## clean W(110) vs. SiOCH modelled as methylated a-SiO2 with 2.8 Si-CH3/nm² and 1.4 OH/nm², initial uptake of bis(ethylcyclopentadienyl)ruthenium after the inhibitor aniline (100 Pa; a full layer wherever it stays), 10 Pa precursor partial pressure
transition-state theory on r2SCAN+rVV10 (no better than guessing on published processes) results
remark: this method missed its lab check on sticking probabilities; first steps on ideal surfaces, not a film's selectivity; one patch of a glass that a learned potential made; the limits are for a further step that takes 1 s or no time; the slab may have a lower form; this approach missed its lab check on selectivity; uptake on SiOCH is rough; uptake on W(110) may be too high
lower limit of the common logarithm of the W(110)-to-SiOCH uptake-rate ratio at 150 °C: 18.8
upper end of the range of log10(rate on W(110) / rate on SiOCH) for uptake at 150 °C: 22.8